Simulation summary

bixbyite Y2O3(111) − 4.6 O/nm² + 4.6 S/nm² (exchange on the bare surface), surface area of 1.94 nm² per cell by r2SCAN+rVV10 (remark: a rebuilt layer, which a real surface needn't reach; from a provisional projection) => S-Y ICOHP (avg.), added S attached to 3 Y -3.60 eV, average S–Y ICOBI of added S atoms coordinated to 3 Y 0.64